rSCAN gives Bi replacing Ge in a sheet of Ge<sub>2</sub>AlTaO<sub>6</sub> (1 in 6) a net spin magnetic moment per cell of 1 μB and a maximum local spin moment of 0.282 μB.
TASK gives Ir replacing Be in beryllium telluride (BeTe) (F-43m) (1 in 27) a net spin magnetic moment per cell of 2.994 μB and a maximum local spin moment of 1.634 μB.
r2SCAN predicts that Sc replacing Ca in SrCaNI (R3m) (1 in 7) (remark: doubtful) has a net spin magnetic moment per cell of 0.479 μB and a maximum local spin moment of 0.021 μB.
MS-B86bl gives Cu replacing Mg in barium magnesium tetrafluoride (BaMgF<sub>4</sub>) (Cmcm) (1 in 4) a net spin magnetic moment per cell of 1 μB and a maximum local spin moment of 0.778 μB.
r2SCAN predicts that Hf replacing Ba (6-fold site) in Ba<sub>5</sub>Co<sub>5</sub>O<sub>14</sub> (P-3m1) (1 in 5) has a net spin magnetic moment per cell of 9 μB and a maximum local spin moment of 2.744 μB.
LDA predicts that a neutral Se vacancy in a sheet of Hf<sub>3</sub>S<sub>2</sub>SeTe<sub>3</sub> (36-atom cell) (remark: doubtful) has a net spin magnetic moment per cell of 0.000 μB.
r2SCAN+D3(BJ) gives Se replacing N in CN (Pnnm) (1 in 32) a net spin magnetic moment per cell of 1 μB and a maximum local spin moment of 0.415 μB.
PBEsol+D3(BJ) gives As replacing Cd in stannite Cu<sub>2</sub>CdSiTe<sub>4</sub> (1 in 4) (remark: doubtful) a net spin magnetic moment per cell of 0.111 μB and a maximum local spin moment of 0.024 μB.
EV93 predicts that C substituting for N (site 4 of 4) in ZnAl4GeN6 (Cm) (1 in 18) has a net spin magnetic moment per cell of 0.997 μB and a maximum local spin moment of 0.289 μB.
PBEsol predicts that a neutral Ga vacancy (site 3 of 4) in Ga<sub>4</sub>Al<sub>2</sub>BP<sub>7</sub> (R3m) (56-atom cell) (remark: doubtful: the moment doesn't fit the electron count, so bands are partly filled on this k-mesh) has a net spin magnetic moment per cell of 1.107 μB and a maximum local spin moment of 0.258 μB.
TM gives Sb replacing Se in H<sub>2</sub>VSeO<sub>5</sub> (P-1) (1 in 4) a net spin magnetic moment per cell of 2.998 μB and a maximum local spin moment of 0.983 μB.
PBEsol+SOC gives a neutral C vacancy in HgC<sub>4</sub>N<sub>2</sub>H<sub>4</sub>Br<sub>2</sub> (C2/m) (26-atom cell) (remark: doubtful: the cell's symmetry or starting geometry may have kept it from a lower structure) a net spin magnetic moment per cell of 1.995 μB.
TASK gives a neutral Ag vacancy (site 1 of 2) in MgAg<sub>2</sub>MnO<sub>4</sub> (P2/m) (32-atom cell) a net spin magnetic moment per cell of 11 μB and a maximum local spin moment of 3.185 μB.
AM05 predicts that F replacing O (site 4 of 8) in LaAlTa<sub>2</sub>O<sub>8</sub> (Cm) (12.5% F) (remark: doubtful) has a net spin magnetic moment per cell of 0.307 μB and a maximum local spin moment of 0.045 μB.
PBEsol+SOC predicts that a neutral Ba vacancy in NaBa<sub>4</sub>CuC<sub>2</sub>O<sub>10</sub> (I-42m) (36-atom cell) has a net spin magnetic moment per cell of 1.998 μB, a maximum local spin moment of 0.418 μB and a magnitude of the largest atomic orbital magnetic moment of 0.002 μB.
PBEsol gives Cu substituting for Si (site 1 of 2) in SiO2 (Ibam) (1 in 12) a net spin magnetic moment per cell of 3 μB and a maximum local spin moment of 1.046 μB.